Computed values

FeMoP (Pnma), +0.5% uniaxial strain along [001]; DFT (PBEsol); longest P bond length in the first coordination shell: 2.571 Å; average lateral strain: -0.137 %
AlNb4C3 MAX phase, -2.25% biaxial strain in the (11-20) plane, other dimensions held; PET-OMAD-S (machine-learned potential); energy difference ΔE with respect to the unstrained lattice: 19.82 meV/atom; average in-plane normal stress (+ tensile, − compressive): -11.73 GPa